DFT results

HISS predicts that P_O in monoclinic InGaZnO4 (indium gallium zinc oxide) (space group P2/m, #10) (ordered cation arrangement, at the O site with 2 Ga and 2 Zn nearest neighbours, mean distance 2.03 Å, net magnetization 0 μB in charge state +1 and 1 μB in charge state 0, metastable structure in charge state +1) (remark: one charge is never the lowest (negative U); one vibration describes it poorly; from an extrapolated curve; such barriers missed their lab check, and real ones can be far lower) has a classical capture barrier from the configuration-coordinate curves (electron capture at charge +1) of 0.41 eV and a Marcus capture barrier (electron capture at charge +1) of 0.11 eV. DFT (r2SCAN) predicts that Ba_Hf in monoclinic HfO2 (space group P21/c, #14) (net magnetization 1 μB (q = +1), 0 μB (q = 0)) (remark: from an extrapolated curve; such barriers missed their lab check, and real ones can be far lower) has a classical capture barrier from the configuration-coordinate curves (electron capture at charge +1) of 1.65 eV. hybrid DFT (HSE06) predicts that a V_Al-Y_Al pair in wurtzite AlN (space group P63mc, #186) (M_tot = 2 μ_B at q = +1, M_tot = 3 μ_B at q = 0, metastable state at q = 0) (remark: the same atoms are lower as another defect; a lower electronic state was found; from an extrapolated curve; such barriers missed their lab check, and real ones can be far lower) has a classical capture barrier from the configuration-coordinate curves (hole capture at charge 0) of 1.18 eV. DD-r²SCAN predicts that Cl on C's site in 4H-SiC (space group P63mc) (on the hexagonal site of C, net spin 0 μB at charge +3 and 1 μB at charge +2, in a metastable form at charge +3) (remark: such barriers missed their lab check, and real ones can be far lower) has a classical capture barrier from the configuration-coordinate curves (hole capture at charge +2) of 0.71 eV and a Marcus capture barrier (hole capture at charge +2) of 0.73 eV.